Calculated properties

PBE0@PBE gives CdI2-type HfSe2 a calculated widest DOS gap near the Fermi level EF of 1.691 eV and a calculated energy of the lowest unoccupied state relative to the highest occupied state of 1.691 eV. Experimentally, it has a band gap of 1.13 eV (n-type).
r2SCAN+rVV10 gives a sheet of 1T-SnSe2 (1L) a VBM depth below vacuum of 6.29 eV.